A15 V3Pt (space group Pm-3n) was studied in DFT-r2SCAN, where its V-projected ⟨ωph⟩ equals 220 1/cm and its Pt-projected ⟨ωph⟩ equals 124 1/cm.
Within DFT-r2SCAN, trigonal LaGeSbO₆ (space group P312, trigonal) is found to have a La-projected ⟨ωph⟩ of 119 1/cm, a Ge-projected ⟨ωph⟩ of 280 1/cm, a Sb-projected ⟨ωph⟩ of 246 1/cm and an O-projected ⟨ωph⟩ of 462 1/cm.
Within r2SCAN+rVV10, orthorhombic CdSnSbAs (space group I2₁2₁2₁, orthorhombic) is found to have a Cd-projected ⟨ωph⟩ of 96 1/cm, a Sn-projected ⟨ωph⟩ of 128 1/cm, a Sb-projected ⟨ωph⟩ of 122 1/cm and an As-projected ⟨ωph⟩ of 160 1/cm.
monoclinic LaCuS₂ (space group P2₁/c, monoclinic) was studied in DFT-r2SCAN, where its La-projected ⟨ωph⟩ equals 113 1/cm, its Cu-projected ⟨ωph⟩ equals 105 1/cm and its S-projected ⟨ωph⟩ equals 230 1/cm.
rhombohedral RbZn₂(BO₃)Cl₂ (space group R32, rhombohedral) was studied in DFT-r2SCAN, where its Rb-projected ⟨ωph⟩ equals 68 1/cm, its Zn-projected ⟨ωph⟩ equals 185 1/cm, its B-projected ⟨ωph⟩ equals 904 1/cm, its O-projected ⟨ωph⟩ equals 510 1/cm and its Cl-projected ⟨ωph⟩ equals 142 1/cm.
Within DFT-r2SCAN, EuGa2Si2O8 (space group P-3) is found to have a Eu-projected ⟨ωph⟩ of 86 1/cm, a Ga-projected ⟨ωph⟩ of 257 1/cm, a Si-projected ⟨ωph⟩ of 596 1/cm and an O-projected ⟨ωph⟩ of 491 1/cm.
orthorhombic MnAlCrO₄ (space group Imma, orthorhombic) was studied in r2SCAN+U, where its Mn-projected ⟨ωph⟩ equals 216 1/cm, its Al-projected ⟨ωph⟩ equals 410 1/cm, its Cr-projected ⟨ωph⟩ equals 326 1/cm and its O-projected ⟨ωph⟩ equals 494 1/cm.
Within DFT-r2SCAN, tetragonal Ti₃Ge (space group I4̄, tetragonal) is found to have a Ti-projected ⟨ωph⟩ of 205 1/cm and a Ge-projected ⟨ωph⟩ of 188 1/cm.